First-principles data

lithium niobite (LiNbO2) by PBEsol+DMFT → largest persistent d-electron local moment in the paramagnet 0.000 Bohr magnetons, largest instantaneous d-shell magnetic moment 1.510 Bohr magnetons
CuHgF5 (#2), neutral Hg monovacancy (V_Hg), calculated in a cell of 28 atoms by PBEsol+DMFT → largest persistent d-electron local moment in the paramagnet 1.747 Bohr magnetons, largest instantaneous d-shell magnetic moment 1.819 Bohr magnetons
Fe2Ni5 (#166), Au substitutional on Ni (Au_Ni) (next to 12 Ni), with 20% gold by PBEsol+DMFT → largest persistent d-electron local moment in the paramagnet 2.204 Bohr magnetons, largest instantaneous d-shell magnetic moment 2.569 Bohr magnetons
NbAl2W12 (#87) by PBEsol+DMFT → largest persistent d-electron local moment in the paramagnet 0.098 Bohr magnetons, largest instantaneous d-shell magnetic moment 1.692 Bohr magnetons, ratio of the quasiparticle effective mass to the band mass 1.005
Sc2Ti2Sn2O (#139) by PBEsol+DMFT → largest persistent d-electron local moment in the paramagnet 0.366 Bohr magnetons, largest instantaneous d-shell magnetic moment 1.654 Bohr magnetons, ratio of the quasiparticle effective mass to the band mass 1.247
IrRu3O8 (#71) by PBEsol+DMFT → largest persistent d-electron local moment in the paramagnet 0.956 Bohr magnetons, largest instantaneous d-shell magnetic moment 1.797 Bohr magnetons, ratio of the quasiparticle effective mass to the band mass 1.863
WPt6Ni (P4/mmm), Au substituting for Pt (next to 8 Pt and 4 W), 1 in 24 by PBEsol+DMFT → largest persistent d-electron local moment in the paramagnet 0.783 Bohr magnetons, largest instantaneous d-shell magnetic moment 1.045 Bohr magnetons
Ru2Co2PtAl5 (#99), neutral Al monovacancy (V_Al) (site 1 of 5), calculated in a cell of 40 atoms by PBEsol+DMFT → largest persistent d-electron local moment in the paramagnet 0.163 Bohr magnetons, largest instantaneous d-shell magnetic moment 1.368 Bohr magnetons
ScRhTe (F-43m) by PBEsol+DMFT → largest persistent d-electron local moment in the paramagnet 0.034 Bohr magnetons, largest instantaneous d-shell magnetic moment 1.102 Bohr magnetons
Sc2Cr2CSi2 (#12), (100) surface plane, 8.5 Å thick layer by PBEsol+DMFT → largest persistent d-electron local moment in the paramagnet 3.572 Bohr magnetons, largest instantaneous d-shell magnetic moment 3.787 Bohr magnetons
ScRhAu2 (#139), (100) surface plane, 3.9 Å thick layer by PBEsol+DMFT → largest persistent d-electron local moment in the paramagnet 0.073 Bohr magnetons, largest instantaneous d-shell magnetic moment 1.180 Bohr magnetons, ratio of the quasiparticle effective mass to the band mass 1.069
CuInCrS4 (Imma), neutral Cr interstitial, 28-atom cell by PBEsol+DMFT → largest persistent d-electron local moment in the paramagnet 3.021 Bohr magnetons, largest instantaneous d-shell magnetic moment 3.264 Bohr magnetons
BaSr2CrF8 (#2), neutral interstitial Cu atom (Cu_i), calculated in a cell of 36 atoms by PBEsol+DMFT → largest persistent d-electron local moment in the paramagnet 3.935 Bohr magnetons, largest instantaneous d-shell magnetic moment 3.961 Bohr magnetons
ZrFeNi4 (#216) by PBEsol+DMFT → largest persistent d-electron local moment in the paramagnet 2.607 Bohr magnetons, largest instantaneous d-shell magnetic moment 2.772 Bohr magnetons
CaV2O5 (P21/m), Hf substituting for Ca, 1 in 4 by PBEsol+DMFT → largest persistent d-electron local moment in the paramagnet 1.435 Bohr magnetons, largest instantaneous d-shell magnetic moment 1.871 Bohr magnetons
Sc2MnFeCGe2 (#8), (010) surface plane, 5.5 Å thick layer by PBEsol+DMFT → largest persistent d-electron local moment in the paramagnet 1.968 Bohr magnetons, largest instantaneous d-shell magnetic moment 2.615 Bohr magnetons